First-principles data

Crystal	Symmetry	Functional	Enthalpy of formation [eV/atom]
tetragonal LaCo2BP	#107	DFT-r2SCAN	-0.7
triclinic silver vanadium oxide AgV2O6	#2	DFT-r2SCAN	-2.0